- orthorhombic Sc2SiSe in Cmcm, orthorhombic, (001) surface plane, t_film = 7.4 Å: r2SCAN+SOC calculated band gap 0.00 eV
- trigonal HfCo6Ge4Si2 in P312, trigonal: DFT (r2SCAN) cell parameter a 4.958 Å, unit cell dimension c 7.594 Å
- trigonal Mg3Pb3P2TeO14 in P321, trigonal, antimony dopant on a phosphorus site (Sb(P)), 1 in every 4 substituted: DFT-PBEsol substitution energy 5.16 eV
- tetragonal V4Ru4Ir5 in I4/m, tetragonal, (100) surface plane, t_film = 4.8 Å: DFT-PBEsol surface energy 3.47 J/m^2
- rhombohedral GeSbTe3 in R3m, rhombohedral, atomically thin sheet, layer number N = 1: rVV10 (remark: doubtful) work function 5.11 eV
- orthorhombic CaNi2P4 in Fddd, orthorhombic, (100) surface plane, t_film = 6.4 Å: hybrid DFT (HSE06) calculated band gap 0.00 eV
- trigonal NiSnSb2 in P3m1, trigonal: hybrid DFT (HSE06) (remark: doubtful: it includes the strain energy of another functional's geometry) enthalpy of formation 0.11 eV/atom
- monoclinic Cu2Al2SeTe3 in Cm, monoclinic: DFT (r2SCAN) enthalpy of formation -0.46 eV/atom
- tetragonal Ti2CrAg in P4/mmm, tetragonal: PET-OMat-S (machine-learned potential) G_VRH 32.60 GPa, Hill-averaged Young's modulus 89.63 GPa, second-order elastic constant C11 197.4 GPa, second-order elastic constant C12 81.54 GPa, second-order elastic constant C13 98.41 GPa, second-order elastic constant C33 136.2 GPa
- monoclinic Sc3Ni7P4 in C2/m, monoclinic, neutral scandium vacancy (V(Sc)) (16-fold site), 28-site supercell: DFT (LDA) D(E) averaged from about 0.4 eV below to about 0.4 eV above EF 0.621 states/eV per atom
- Zr3SnTe8 in P63mc, neutral Sn-on-Te antisite (site 4 of 4), 24-atom cell, from the pure elements: DFT-PBEsol defect formation energy 0.85 eV
- LuTaO4 in C2/m, N substituting for O (next to 1 Lu and 2 Ta), 1 in 24: TPSSh calculated energy gap between occupied and unoccupied states 1.886 eV, net spin magnetization integrated over the cell 1 Bohr magnetons, max. atomic spin moment ms 0.528 Bohr magnetons